Computed values

triclinic MgGaAlSe2Te2 (space group P1) / DFT (PBEsol) / θD from the mean sound velocity 209.6 K
monoclinic Ag2HgSiSTe3 (space group Cm) / rev-vdW-DF2 / θD from the mean sound velocity 140.8 K
tetragonal K2CdSiS4 (space group I-42m) / DFT (PBEsol) / θD from the mean sound velocity 246.0 K
orthorhombic In3GaSbAs3 (space group Amm2) / DFT (PBEsol) / θD from the mean sound velocity 240.5 K
monoclinic InNbS4 (space group P2/c) / MACE-MPA-0+D3(BJ) (machine-learned potential) / θD from the mean sound velocity 304.8 K
monoclinic Ba4ZnBi5 (space group C2/m) / r2SCAN meta-GGA / θD from the mean sound velocity 145.0 K
LaNi2B2 (space group C2/c) / DFT (PBEsol) / θD from the mean sound velocity 382.0 K
tetragonal Zn2CdHgSe4 (space group I-42m) / DFT (PBEsol) / θD from the mean sound velocity 206.2 K
rhombohedral Ba3Mg3AsP2H3 (space group R3) / DFT (PBEsol) / θD from the mean sound velocity 316.7 K
Ti2NbAu (space group Fm-3m) / DFT (PBEsol) / θD from the mean sound velocity 342.1 K
trigonal GaSnSb (space group P-3m1) / DFT (PBEsol) / θD from the mean sound velocity 219.1 K
orthorhombic W3VC4 (space group Amm2) / DFT (PBEsol) / θD from the mean sound velocity 644.6 K
trigonal In3Ga3P5As (space group P3m1) / DFT (PBEsol) / θD from the mean sound velocity 329.1 K
Ca2BiBr (space group R-3m) / optB88-vdW / θD from the mean sound velocity 184.9 K
Cs3KAu2P2 (space group Pm) / DFT (PBEsol) / θD from the mean sound velocity 116.0 K
orthorhombic W3NbC4 (space group Cmm2) / DFT (PBEsol) / θD from the mean sound velocity 632.8 K
orthorhombic La3BiAs2 (space group Immm) / HSE06 hybrid DFT / θD from the mean sound velocity 250.0 K
tetragonal Zr2In (space group I4/mmm) / DFT (PBEsol) / θD from the mean sound velocity 262.9 K
tetragonal Sr2SiO4 (space group I4/mmm) / DFT (PBEsol) / θD from the mean sound velocity 576.4 K
hexagonal AuIrO2 (space group P6_3/mmc) / LDA+U / θD from the mean sound velocity 265.7 K
rhombohedral AuCoS2 (space group R-3m) / r2SCAN meta-GGA / θD from the mean sound velocity 322.6 K
monoclinic Y4Te3S4 (space group C2/m) / DFT-LDA / θD from the mean sound velocity 270.8 K
rhombohedral BaTaN2 (space group R-3m) / HSE06 hybrid DFT / θD from the mean sound velocity 472.5 K
monoclinic K2ScSbS4 (space group P2/m) / SevenNet-0+D3(BJ) (machine-learned potential) / θD from the mean sound velocity 289.2 K
perovskite YGaO3 (space group Pnma) / DFT (PBEsol) / θD from the mean sound velocity 559.6 K
tetragonal Ir2ZnAl (space group P4/mmm) / HSE06 hybrid DFT / θD from the mean sound velocity 410.4 K
monoclinic MgIn2GeN4 (space group Pm) / DFT (PBEsol) / θD from the mean sound velocity 450.7 K
cubic Ba4Te3O (space group Pm-3m) / PET-MAD-S 1.6 (machine-learned potential) / θD from the mean sound velocity 205.5 K
hexagonal KTaSe2 (space group P-6m2) / DFT (PBEsol) / θD from the mean sound velocity 276.4 K
tetragonal SnSi5 (space group I-4m2) / WC / θD from the mean sound velocity 465.2 K
rhombohedral InAlS3 (space group R32) / DFT (PBEsol) / θD from the mean sound velocity 371.2 K
orthorhombic Zn7S6Te (space group Imm2) / Stillinger-Weber (force field) / θD from the mean sound velocity 312.1 K